First-principles data

Crystal & Symmetry & Case & Method & Remark & Surface formation energy [J m-2] \\
\hline
TaZr$_2$Ge$_2$ & P4/mbm, no. 127 & (100) surface, thickness t = 10.4 Å & DFT (PBEsol) & - & 2.55 \\
Zn$_2$Ag$_2$Ca & I4/mmm, no. 139 & (100) surface, thickness t = 8.2 Å & r2SCAN meta-GGA & - & 0.87 \\
Al$_8$Ir$_2$W & Immm, no. 71 & (001) surface, thickness t = 5.5 Å & HSE06 hybrid DFT & doubtful: it includes the strain energy of another functional's geometry & 2.07 \\
Cu$_5$Ni & C2/m, no. 12 & (100) surface, thickness t = 7.5 Å & DFT (PBEsol) & - & 1.95 \\
Hf$_2$Se$_3$ & P2$_1$/m, no. 11 & (010) surface, thickness t = 3.7 Å & r2SCAN meta-GGA & - & 0.60 \\
Zn$_3$Mg$_2$STe$_4$ & R3m, no. 160 & (11-20) surface, thickness t = 6.4 Å & MS0 & doubtful: it includes the strain energy of another functional's geometry & 0.36 \\
SnPd$_2$P & Pnma, no. 62 & (010) surface, thickness t = 9.2 Å & PET-MAD-S 1.6 (machine-learned potential) & - & 0.96 \\
ScFrSe$_2$ & P6$_3$/mmc, no. 194 & (11-20) surface, thickness t = 8.0 Å & DFT (PBEsol) & - & 0.35 \\
AlZnFe$_2$ & I-4m2, no. 119 & (100) surface, thickness t = 7.2 Å & r²SCAN+rVV10 & - & 2.23 \\
La2FeAlO6 & I4/m & (100) surface, 10.8 Å film & HISS & not the ground state; doubtful: it includes the strain energy of another functional's geometry & 1.23 \\
IrScY & Pnma, no. 62 & (001) surface, thickness t = 12.8 Å & MACE-MPA-0 (machine-learned potential) & - & 0.97 \\
GaAlBAs3 & Imm2 & (010) surface, 11.3 Å film & PET-OMAD-S (machine-learned potential) & - & 0.69 \\
Mg3PtAu2 & P4/mmm & (101) surface, 12.1 Å film & DFT-LDA & doubtful: it includes the strain energy of another functional's geometry & 1.45 \\
RuTi$_2$Si$_2$ & P4/mbm, no. 127 & (100) surface, thickness t = 12.3 Å & DFT (PBEsol) & - & 2.49 \\
Rh$_4$Sc & I4/m, no. 87 & (110) surface, thickness t = 8.6 Å & DFT (PBEsol) & - & 2.90 \\
Ni$_4$YAs$_2$ & P4$_2$/mnm, no. 136 & (001) surface, thickness t = 9.3 Å & SOGGA & doubtful: it includes the strain energy of another functional's geometry & 1.90 \\
RhKCs$_2$Cl$_6$ & Fm-3m, no. 225 & (110) surface, thickness t = 11.2 Å & HSE06 hybrid DFT & - & 0.20 \\
Ta$_2$CN & P-6m2, no. 187 & (11-20) surface, thickness t = 7.4 Å & DFT (PBEsol) & - & 3.13 \\
SnSrS$_3$ & R-3, no. 148 & (11-20) surface, thickness t = 13.6 Å & HSE06 hybrid DFT & - & 0.29 \\
In$_7$Mg$_2$ & P-31m, no. 162 & (0001) surface, thickness t = 21.9 Å & DFT (PBEsol) & - & 0.60 \\
Pd$_3$Se$_2$ & Cmcm, no. 63 & (100) surface, thickness t = 5.4 Å & HISS & doubtful: it includes the strain energy of another functional's geometry & 0.49 \\
GaO & Immm & (100) surface, 9.8 Å film & r²SCAN+rVV10 & - & 1.29 \\
FeCo2Pt & I-4m2 & (100) surface, 7.2 Å film & r2SCAN meta-GGA & - & 2.27 \\
Hf2ZrIrN & Cmcm & (110) surface, 6.2 Å film & DFT (PBEsol) & - & 2.22 \\